DFT results

KBi2SbO6 in R3 by r²SCAN => formation energy from the elements -1.46 eV atom⁻¹
KSi2N3 in Cmc2_1 by r²SCAN => modulus of rigidity 134 GPa, Young's modulus 328 GPa, Poisson's coefficient ν 0.23, crystallographic density D_x 3.40 g cm⁻³, bulk modulus B 199 GPa, A_U 0.39